Computed values

Q: What does r2SCAN meta-GGA give for a thin (110)-oriented layer of GeNiTi (roughly 8 angstroms thick, using the ordered phase's crystallographic axes, outermost germanium atoms replaced by tin)?
A: The work function is 4.62 eV.

Q: What does HSE06 hybrid DFT give for CaIrY(110) surface (F-43m, no. 216) (t<sub>film</sub> = 11.9 Å)?
A: The work function is 3.06 eV.

Task: estimate the DFT (PBEsol) result for ordered K<sub>0.5</sub>Na<sub>0.5</sub>CdSb(11-20) surface (P-3m1, no. 164) (t<sub>film</sub> = 7.2 Å).
Answer: work function 3.86 eV

Q: What does DFT (PBEsol) give for Ba<sub>3</sub>O(110) surface (Cmme, no. 67) (t<sub>film</sub> = 9.0 Å)?
A: The work function is 2.20 eV.

Task: estimate the r2SCAN meta-GGA result for the (110) surface of TiTaMoCo (F-43m) (8.7 Å film).
Answer: work function 4.56 eV

Task: estimate the r2SCAN+SOC result for BaMgPdSr(11-20) surface (R3m, no. 160) (t<sub>film</sub> = 11.4 Å).
Answer: work function 2.70 eV

Q: What does HSE06 hybrid DFT give for CuHf<sub>2</sub>Si<sub>4</sub>(001) surface (Cmcm, no. 63) (t<sub>film</sub> = 5.5 Å)?
A: The work function is 4.39 eV.

Task: estimate the DFT-LDA result for Ga<sub>5</sub>InMg<sub>6</sub>(010) surface (C2/m, no. 12) (t<sub>film</sub> = 12.9 Å).
Answer: work function 3.70 eV

Q: What does r2SCAN meta-GGA give for a (10-11) film of RhPt (about 9 Å thick ({533} on the underlying cubic axes), with Ni for the outermost Pt) (remark: doubtful)?
A: The work function is 4.88 eV.

Q: What does HISS give for CN<sub>2</sub>Ti<sub>3</sub>(110) surface (Cmcm, no. 63) (t<sub>film</sub> = 8.0 Å)?
A: The work function is 3.55 eV.

Task: estimate the r2SCAN meta-GGA result for the (100) surface of Ti5ZnGa2 (I4/mmm) (4.0 Å film).
Answer: work function 3.95 eV

Q: What does BEEF-vdW give for Ga<sub>2</sub>OY<sub>4</sub>(100) surface (I4/mmm, no. 139) (t<sub>film</sub> = 11.2 Å)?
A: The work function is 3.17 eV.

Task: estimate the vdW-DF result for the (110) surface of ScHfCuGa (F-43m) (6.9 Å film).
Answer: work function 3.57 eV

Task: estimate the r2SCAN meta-GGA result for the (010) surface of Mo2P3As (Cm) (6.3 Å film).
Answer: work function 4.56 eV

Q: What does DFT-LDA give for Co<sub>2</sub>Ga<sub>2</sub>Sn(0001) surface (P-3m1, no. 164) (t<sub>film</sub> = 4.9 Å)?
A: The work function is 5.00 eV.

Q: What does HSE06 hybrid DFT give for Ge<sub>3</sub>Ni<sub>2</sub>Zr<sub>2</sub>(010) surface (Cmcm, no. 63) (t<sub>film</sub> = 8.5 Å)?
A: The work function is 4.27 eV.